Simulation summary

Q: What does G0W0@ωB97X-D3(BJ)//ωB97X-D3(BJ) give for gaseous FeCl(CO) (name: carbonylchloroiron) (remark: not checked against measurements)?
A: The binding energy of the occupied level numbered 1 from the HOMO, degenerate sets counted once is 8.5 eV, the binding energy of the occupied level numbered 2 from the HOMO, degenerate sets counted once is 10.1 eV, the binding energy of the occupied level numbered 3 from the HOMO, degenerate sets counted once is 10.5 eV, the binding energy of the occupied level numbered 4 from the HOMO, degenerate sets counted once is 10.9 eV, the binding energy of the occupied level numbered 5 from the HOMO, degenerate sets counted once is 11.6 eV and the binding energy of the occupied level numbered 6 from the HOMO, degenerate sets counted once is 11.8 eV.

Q: What does G0W0@ωB97X-D3(BJ)//ωB97X-D3(BJ) give for gaseous FeCp(CO)2 (name: dicarbonyl(cyclopentadienyl)iron) (remark: not checked against measurements)?
A: The binding energy of the occupied level numbered 1 from the HOMO, degenerate sets counted once is 7.5 eV, the binding energy of the occupied level numbered 2 from the HOMO, degenerate sets counted once is 7.5 eV, the binding energy of the occupied level numbered 3 from the HOMO, degenerate sets counted once is 7.7 eV, the binding energy of the occupied level numbered 4 from the HOMO, degenerate sets counted once is 8.3 eV, the binding energy of the occupied level numbered 5 from the HOMO, degenerate sets counted once is 8.4 eV and the binding energy of the occupied level numbered 6 from the HOMO, degenerate sets counted once is 9.0 eV.

Q: What does G0W0@ωB97X-D3(BJ)//ωB97X-D3(BJ) give for gaseous FeH2(CO) (name: carbonyldihydridoiron) (remark: not checked against measurements; a ground state's spin is unsure)?
A: The binding energy of the occupied level numbered 1 from the HOMO, degenerate sets counted once is 8.9 eV, the binding energy of the occupied level numbered 2 from the HOMO, degenerate sets counted once is 9.3 eV, the binding energy of the occupied level numbered 3 from the HOMO, degenerate sets counted once is 9.8 eV, the binding energy of the occupied level numbered 4 from the HOMO, degenerate sets counted once is 10.1 eV, the binding energy of the occupied level numbered 5 from the HOMO, degenerate sets counted once is 11.2 eV and the binding energy of the occupied level numbered 6 from the HOMO, degenerate sets counted once is 11.7 eV.

Q: What does G0W0@ωB97X-D3(BJ)//ωB97X-D3(BJ) give for gaseous CrS2 (name: chromium disulfide) (remark: not checked against measurements; spin-contaminated)?
A: The binding energy of the occupied level numbered 1 from the HOMO, degenerate sets counted once is 8.8 eV, the binding energy of the occupied level numbered 2 from the HOMO, degenerate sets counted once is 9.2 eV, the binding energy of the occupied level numbered 3 from the HOMO, degenerate sets counted once is 9.8 eV, the binding energy of the occupied level numbered 4 from the HOMO, degenerate sets counted once is 10.0 eV, the binding energy of the occupied level numbered 5 from the HOMO, degenerate sets counted once is 10.3 eV and the binding energy of the occupied level numbered 6 from the HOMO, degenerate sets counted once is 10.5 eV.

Task: estimate the G0W0@ωB97X-D3(BJ)//ωB97X-D3(BJ) result for gaseous ZrH4 (name: zirconium tetrahydride) (remark: not checked against measurements).
Answer: binding energy of the occupied level numbered 1 from the HOMO, degenerate sets counted once 11.1 eV, binding energy of the occupied level numbered 2 from the HOMO, degenerate sets counted once 11.8 eV and binding energy of the occupied level numbered 3 from the HOMO, degenerate sets counted once 38.0 eV

Q: What does G0W0@ωB97X-D3(BJ)//ωB97X-D3(BJ) give for gaseous WO2I2 (name: diiododioxotungsten) (remark: not checked against measurements)?
A: The binding energy of the occupied level numbered 1 from the HOMO, degenerate sets counted once is 10.4 eV, the binding energy of the occupied level numbered 2 from the HOMO, degenerate sets counted once is 10.5 eV, the binding energy of the occupied level numbered 3 from the HOMO, degenerate sets counted once is 10.8 eV, the binding energy of the occupied level numbered 4 from the HOMO, degenerate sets counted once is 11.2 eV, the binding energy of the occupied level numbered 5 from the HOMO, degenerate sets counted once is 11.9 eV and the binding energy of the occupied level numbered 6 from the HOMO, degenerate sets counted once is 11.9 eV.

Q: What does G0W0@ωB97X-D3(BJ)//ωB97X-D3(BJ) give for gaseous RhCl4 (name: rhodium tetrachloride) (remark: not checked against measurements)?
A: The binding energy of the occupied level numbered 1 from the HOMO, degenerate sets counted once is 10.5 eV, the binding energy of the occupied level numbered 2 from the HOMO, degenerate sets counted once is 10.8 eV, the binding energy of the occupied level numbered 3 from the HOMO, degenerate sets counted once is 11.0 eV, the binding energy of the occupied level numbered 4 from the HOMO, degenerate sets counted once is 11.7 eV, the binding energy of the occupied level numbered 5 from the HOMO, degenerate sets counted once is 11.9 eV and the binding energy of the occupied level numbered 6 from the HOMO, degenerate sets counted once is 12.4 eV.

Q: What does G0W0@ωB97X-D3(BJ)//ωB97X-D3(BJ) give for gaseous Rh(EtCp)(CO)2 (name: dicarbonyl(ethylcyclopentadienyl)rhodium) (remark: not checked against measurements)?
A: The binding energy of the occupied level numbered 1 from the HOMO, degenerate sets counted once is 7.4 eV, the binding energy of the occupied level numbered 2 from the HOMO, degenerate sets counted once is 8.3 eV, the binding energy of the occupied level numbered 3 from the HOMO, degenerate sets counted once is 9.3 eV, the binding energy of the occupied level numbered 4 from the HOMO, degenerate sets counted once is 9.5 eV, the binding energy of the occupied level numbered 5 from the HOMO, degenerate sets counted once is 10.1 eV and the binding energy of the occupied level numbered 6 from the HOMO, degenerate sets counted once is 10.5 eV.

Q: What does G0W0@ωB97X-D3(BJ)//ωB97X-D3(BJ) give for gaseous GeH3Br (name: bromogermane)?
A: The binding energy of the occupied level numbered 1 from the HOMO, degenerate sets counted once is 10.7 eV, the binding energy of the occupied level numbered 2 from the HOMO, degenerate sets counted once is 12.5 eV, the binding energy of the occupied level numbered 3 from the HOMO, degenerate sets counted once is 13.3 eV and the binding energy of the occupied level numbered 4 from the HOMO, degenerate sets counted once is 19.0 eV.

Q: What does G0W0@ωB97X-D3(BJ)//ωB97X-D3(BJ) give for gaseous SnH3(NiPr2) (name: (diisopropylamido)trihydridotin)?
A: The binding energy of the occupied level numbered 1 from the HOMO, degenerate sets counted once is 7.9 eV.

Task: estimate the G0W0@ωB97X-D3(BJ)//ωB97X-D3(BJ) result for gaseous FeI2(CO)4 (name: tetracarbonyldiiodoiron) (remark: not checked against measurements).
Answer: binding energy of the occupied level numbered 1 from the HOMO, degenerate sets counted once 8.8 eV, binding energy of the occupied level numbered 2 from the HOMO, degenerate sets counted once 9.3 eV, binding energy of the occupied level numbered 3 from the HOMO, degenerate sets counted once 10.2 eV, binding energy of the occupied level numbered 4 from the HOMO, degenerate sets counted once 10.6 eV, binding energy of the occupied level numbered 5 from the HOMO, degenerate sets counted once 10.8 eV and binding energy of the occupied level numbered 6 from the HOMO, degenerate sets counted once 15.7 eV

Task: estimate the G0W0@ωB97X-D3(BJ)//ωB97X-D3(BJ) result for gaseous GeMe3(OPh) (name: trimethyl(phenoxy)germane).
Answer: binding energy of the occupied level numbered 1 from the HOMO, degenerate sets counted once 8.3 eV, binding energy of the occupied level numbered 2 from the HOMO, degenerate sets counted once 9.1 eV, binding energy of the occupied level numbered 3 from the HOMO, degenerate sets counted once 10.0 eV, binding energy of the occupied level numbered 4 from the HOMO, degenerate sets counted once 10.8 eV, binding energy of the occupied level numbered 5 from the HOMO, degenerate sets counted once 11.3 eV and binding energy of the occupied level numbered 6 from the HOMO, degenerate sets counted once 11.7 eV

Task: estimate the G0W0@ωB97X-D3(BJ)//ωB97X-D3(BJ) result for gaseous InOF (name: fluorooxoindium).
Answer: binding energy of the occupied level numbered 1 from the HOMO, degenerate sets counted once 10.2 eV

Q: What does G0W0@ωB97X-D3(BJ)//ωB97X-D3(BJ) give for gaseous Os(OH)2 (name: dihydroxoosmium) (remark: not checked against measurements; a ground state's spin is unsure)?
A: The binding energy of the occupied level numbered 1 from the HOMO, degenerate sets counted once is 8.2 eV, the binding energy of the occupied level numbered 2 from the HOMO, degenerate sets counted once is 8.6 eV, the binding energy of the occupied level numbered 3 from the HOMO, degenerate sets counted once is 9.0 eV, the binding energy of the occupied level numbered 4 from the HOMO, degenerate sets counted once is 9.3 eV, the binding energy of the occupied level numbered 5 from the HOMO, degenerate sets counted once is 9.5 eV and the binding energy of the occupied level numbered 6 from the HOMO, degenerate sets counted once is 10.2 eV.

Q: What does G0W0@ωB97X-D3(BJ)//ωB97X-D3(BJ) give for gaseous CF2BrCF2Br (name: 1,2-dibromotetrafluoroethane)?
A: The binding energy of the occupied level numbered 1 from the HOMO, degenerate sets counted once is 11.5 eV, the binding energy of the occupied level numbered 2 from the HOMO, degenerate sets counted once is 11.7 eV, the binding energy of the occupied level numbered 3 from the HOMO, degenerate sets counted once is 11.8 eV, the binding energy of the occupied level numbered 4 from the HOMO, degenerate sets counted once is 12.0 eV, the binding energy of the occupied level numbered 5 from the HOMO, degenerate sets counted once is 13.0 eV and the binding energy of the occupied level numbered 6 from the HOMO, degenerate sets counted once is 14.6 eV.

Task: estimate the G0W0@ωB97X-D3(BJ)//ωB97X-D3(BJ) result for gaseous ReOBr (name: bromooxorhenium) (remark: not checked against measurements).
Answer: binding energy of the occupied level numbered 1 from the HOMO, degenerate sets counted once 8.3 eV, binding energy of the occupied level numbered 2 from the HOMO, degenerate sets counted once 9.1 eV, binding energy of the occupied level numbered 3 from the HOMO, degenerate sets counted once 9.4 eV, binding energy of the occupied level numbered 4 from the HOMO, degenerate sets counted once 9.7 eV, binding energy of the occupied level numbered 5 from the HOMO, degenerate sets counted once 11.6 eV and binding energy of the occupied level numbered 6 from the HOMO, degenerate sets counted once 11.6 eV

Task: estimate the G0W0@ωB97X-D3(BJ)//ωB97X-D3(BJ) result for gaseous CHF2I (name: difluoroiodomethane).
Answer: binding energy of the occupied level numbered 1 from the HOMO, degenerate sets counted once 10.4 eV, binding energy of the occupied level numbered 2 from the HOMO, degenerate sets counted once 10.4 eV, binding energy of the occupied level numbered 3 from the HOMO, degenerate sets counted once 12.4 eV, binding energy of the occupied level numbered 4 from the HOMO, degenerate sets counted once 15.5 eV, binding energy of the occupied level numbered 5 from the HOMO, degenerate sets counted once 15.6 eV and binding energy of the occupied level numbered 6 from the HOMO, degenerate sets counted once 16.3 eV

Task: estimate the G0W0@ωB97X-D3(BJ)//ωB97X-D3(BJ) result for gaseous HfCp2(OH) (name: bis(cyclopentadienyl)(hydroxo)hafnium) (remark: not checked against measurements).
Answer: binding energy of the occupied level numbered 1 from the HOMO, degenerate sets counted once 5.4 eV, binding energy of the occupied level numbered 2 from the HOMO, degenerate sets counted once 8.4 eV, binding energy of the occupied level numbered 3 from the HOMO, degenerate sets counted once 8.9 eV, binding energy of the occupied level numbered 4 from the HOMO, degenerate sets counted once 9.2 eV, binding energy of the occupied level numbered 5 from the HOMO, degenerate sets counted once 9.4 eV and binding energy of the occupied level numbered 6 from the HOMO, degenerate sets counted once 10.8 eV

Task: estimate the G0W0@ωB97X-D3(BJ)//ωB97X-D3(BJ) result for gaseous WOBr4 (name: tetrabromooxotungsten) (remark: not checked against measurements).
Answer: binding energy of the occupied level numbered 1 from the HOMO, degenerate sets counted once 9.9 eV, binding energy of the occupied level numbered 2 from the HOMO, degenerate sets counted once 10.7 eV, binding energy of the occupied level numbered 3 from the HOMO, degenerate sets counted once 11.2 eV, binding energy of the occupied level numbered 4 from the HOMO, degenerate sets counted once 12.0 eV, binding energy of the occupied level numbered 5 from the HOMO, degenerate sets counted once 12.6 eV and binding energy of the occupied level numbered 6 from the HOMO, degenerate sets counted once 13.3 eV

Q: What does G0W0@ωB97X-D3(BJ)//ωB97X-D3(BJ) give for gaseous AlF3(NCMe) (name: (acetonitrile)trifluoroaluminium)?
A: The binding energy of the occupied level numbered 1 from the HOMO, degenerate sets counted once is 13.5 eV.

Task: estimate the G0W0@ωB97X-D3(BJ)//ωB97X-D3(BJ) result for gaseous Al(SiH3)Cl (name: chloro(silyl)aluminium) (remark: not checked against measurements).
Answer: binding energy of the occupied level numbered 1 from the HOMO, degenerate sets counted once 7.9 eV, binding energy of the occupied level numbered 2 from the HOMO, degenerate sets counted once 10.5 eV, binding energy of the occupied level numbered 3 from the HOMO, degenerate sets counted once 11.2 eV, binding energy of the occupied level numbered 4 from the HOMO, degenerate sets counted once 12.0 eV, binding energy of the occupied level numbered 5 from the HOMO, degenerate sets counted once 12.8 eV and binding energy of the occupied level numbered 6 from the HOMO, degenerate sets counted once 14.1 eV

Q: What does G0W0@ωB97X-D3(BJ)//ωB97X-D3(BJ) give for gaseous MoMeF3 (name: trifluoro(methyl)molybdenum) (remark: not checked against measurements)?
A: The binding energy of the occupied level numbered 1 from the HOMO, degenerate sets counted once is 9.3 eV, the binding energy of the occupied level numbered 2 from the HOMO, degenerate sets counted once is 11.4 eV, the binding energy of the occupied level numbered 3 from the HOMO, degenerate sets counted once is 11.7 eV, the binding energy of the occupied level numbered 4 from the HOMO, degenerate sets counted once is 14.5 eV, the binding energy of the occupied level numbered 5 from the HOMO, degenerate sets counted once is 15.0 eV and the binding energy of the occupied level numbered 6 from the HOMO, degenerate sets counted once is 15.2 eV.

Task: estimate the G0W0@ωB97X-D3(BJ)//ωB97X-D3(BJ) result for gaseous MoO2Cl2(OH2) (name: aquadichlorodioxomolybdenum) (remark: not checked against measurements).
Answer: binding energy of the occupied level numbered 1 from the HOMO, degenerate sets counted once 11.8 eV, binding energy of the occupied level numbered 2 from the HOMO, degenerate sets counted once 11.8 eV, binding energy of the occupied level numbered 3 from the HOMO, degenerate sets counted once 12.0 eV, binding energy of the occupied level numbered 4 from the HOMO, degenerate sets counted once 12.1 eV, binding energy of the occupied level numbered 5 from the HOMO, degenerate sets counted once 12.3 eV and binding energy of the occupied level numbered 6 from the HOMO, degenerate sets counted once 12.8 eV

Q: What does G0W0@ωB97X-D3(BJ)//ωB97X-D3(BJ) give for gaseous GeMe(SiH3) (name: methyl(silyl)germanium)?
A: The binding energy of the occupied level numbered 1 from the HOMO, degenerate sets counted once is 8.3 eV, the binding energy of the occupied level numbered 2 from the HOMO, degenerate sets counted once is 10.1 eV, the binding energy of the occupied level numbered 3 from the HOMO, degenerate sets counted once is 12.3 eV, the binding energy of the occupied level numbered 4 from the HOMO, degenerate sets counted once is 14.3 eV, the binding energy of the occupied level numbered 5 from the HOMO, degenerate sets counted once is 15.5 eV and the binding energy of the occupied level numbered 6 from the HOMO, degenerate sets counted once is 17.9 eV.